Q: What does DFT-r2SCAN give for SiP (F-43m)?
A: The net moment is 0.0 μB/atom.

Q: What does DFT-r2SCAN give for Mo2P (P63/mmc)?
A: The net moment is 0.0 μB/atom.

Q: What does DFT-r2SCAN give for HgLi2SiO4 (I-42m, #121)?
A: The net moment is 0.0 μB/atom.

Q: What does r²SCAN+rVV10 give for Cs2Ba2AsP (P4mm)?
A: The net moment is 0.0 μB/atom.

Task: estimate the r²SCAN+rVV10 result for K2Si2O5 (Cc).
Answer: net moment 0.0 μB/atom

Task: estimate the DFT-r2SCAN result for KNaPb2O3 (P1).
Answer: net moment 0.0 μB/atom

Q: What does r²SCAN+rVV10 give for PtNa2S2 (Cmc2_1, #36)?
A: The net moment is 0.0 μB/atom.

Q: What does DFT-r2SCAN give for Mg2Ba2LiN3 (P6_3/mmc, #194)?
A: The net moment is 0.0 μB/atom.

Task: estimate the DFT-r2SCAN result for CsAgO (I4/mmm).
Answer: net moment 0.0 μB/atom

Task: estimate the r²SCAN+rVV10 result for BiCaNaSe3 (Cm, #8).
Answer: net moment 0.0 μB/atom

Q: What does r²SCAN+rVV10 give for Ba2MgTeO6 (Fm-3m)?
A: The net moment is 0.0 μB/atom.

Q: What does DFT-HSE06 give for CuLiO (Cmme, #67)?
A: The net moment is 0.0 μB/atom.